monoclinic Bi3Sb2Se (C2/m)
functional: r²SCAN
lattice constant a: 7.733 Å
lattice constant b: 13.02 Å
lattice constant c: 4.518 Å
density: 8.502 g/cm³
mean distance to the nearest neighbour: 3.121 Å
mean distance from Se to its 6 nearest neighbours: 3.130 Å

tetragonal ordered In0.8Al0.2P0.8As0.2 (I-4m2), Zn at the In position (Zn_In) (next to 4 P), 25% Zn
functional: r²SCAN
lattice constant a: 4.058 Å
lattice constant c: 28.98 Å
mean distance from the doped site to its 4 nearest neighbours: 2.389 Å
change in volume per atom: -4.976 %